First-principles data

r2SCAN meta-GGA run on a C vacancy with added 4 H near the interface of nitrided SiO2 on the polar faces of 4H-SiC, 3.8 Å into the 4H-SiC from interface 1, the Si face, (0001), of 4H-SiC against nitrided SiO2 (remark: one site in one model; not checked against measurements) finished: binding energy (positive if bound) relative to 4 separate atoms of interstitial H 4.9 Å into the 4H-SiC (Fermi level at the VBM of 4H-SiC) = 2.73 eV, binding energy (positive if bound) relative to 4 separate atoms of interstitial H 4.9 Å into the 4H-SiC (Fermi level at mid-gap of 4H-SiC) = 9.76 eV, binding energy (positive if bound) relative to 4 separate atoms of interstitial H 4.9 Å into the 4H-SiC (Fermi level at the CBM of 4H-SiC) = 4.24 eV